Task: estimate the r²SCAN result for Hf-site P (P_{Hf}) in baddeleyite-type HfO2 (net spin 1 μB at charge 0 and 0 μB at charge -1) (remark: one charge is never the lowest (negative U); such energies were too low in their lab check).
Answer: Eem for electron capture at q = 0 (vertical, if radiative) 1.30 eV and vertical optical transition energy for electron ionization at q = -1 3.71 eV